DFT results

* wurtzite ZnO, Al interstitial defect: HSE06 hybrid DFT (remark: this charge state isn't settled) Al–O nearest-neighbour bond length for charge +3 1.75 Å
* a-Al2O3 slab with 7.2 surface OH per nm², reaction O-[C3H9Si]* + Hf(NMe2)4 → O-Hf(NMe2)3* + [C3H9Si]NMe2 (Hf(NMe2)4 = tetrakis(dimethylamido)hafnium) at a full inhibitor layer of (dimethylamino)trimethylsilane (bound by SiMe3(NMe2) + H* → SiC3H9* + C2H7N; 2.7 per nm²), less one molecule per cell,, supercell area 1.11 nm², p_gas = 10 Pa: transition-state theory on ωB97M-V//r2SCAN+rVV10 (remark: not checked against measurements; one patch of a glass that a learned potential made; the slab has a lower form; with estimated vibrations) log10 of the first-order rate constant for reaction of the adsorbed species, in s⁻¹, at 250 °C -0.9
* amorphous In-Zn-O with In:Zn = 1:3, O atom (neighbours Zn at 1.99 Å (which has 3 O), Zn at 2.02 Å (4 O), In at 2.13 Å (6 O), In at 2.30 Å (6 O)), pristine, quenched model 4: r2SCAN meta-GGA (remark: not checked against measurements; a learned potential made the glass) O 1s BE shift (initial state only) vs. mean O BE of the defect-free film 0.48 eV
* surface reaction CH2CNH_ads → CH2CN_ads + H_ads on single-crystal Cu(111): harmonic transition-state theory on RPBE//rev-vdW-DF2 (remark: the reactant is unbound in this method, so this means little) log₁₀ of the forward rate constant k_f (s⁻¹) at 200 °C 10.8, log₁₀ of the forward rate constant k_f (s⁻¹) at 300 °C 11.5, log₁₀ of the forward rate constant k_f (s⁻¹) at 400 °C 12.0